Calculated properties

We ran r²SCAN on neutral antisite tin on the arsenic sublattice (SnAs) in Sn3Sb2As in I4/mmm (supercell of 30 atoms) and found that its mean outward shift of the defect site's first shell of neighbours is 0.118 Å and its largest shift of a host atom is 0.170 Å.